DFT results

| compound | space group | functional | average volume per atom [Å^3/atom] |
|---|---|---|---|
| V3 W1 | P4/mmm | r²SCAN | 13.9 |
| S3 Se2 Sn3 Te1 | P3m1 | rVV10 | 26.3 |